Simulation summary

AgAuF [P3m1]; r2SCAN meta-GGA; density of states at the Fermi level with spin-orbit coupling 0.13 per eV per atom
Y2Cu3AuGa4 [P-4m2]; r2SCAN meta-GGA; heat of formation -0.54 eV atom⁻¹